Calculations on Zn4BeO5 (P2_1, #4) (bands: hse06, direction: fastest, kelvin: 600, field: 100, length: 50) with ensemble Monte Carlo (on r2SCAN's valleys corrected by HSE06) yield a maximum electron drift velocity (T = 600 K) of 2.18 10⁷ cm/s, a field E at which electron v_d reaches 90% of v_max at 600 K of 380 kV/cm, a v_drift (electrons, F = 100 kV/cm, T = 600 K) of 0.65 10⁷ cm/s, an electron ⟨E⟩ at 100 kV/cm, 600 K of 0.091 eV, a mean electron velocity over the first 50 nm of travel (E = 100 kV/cm, T = 600 K) of 0.62 10⁷ cm/s and a μ_e along the field (Monte Carlo, 600 K) of 71 cm2/V·s.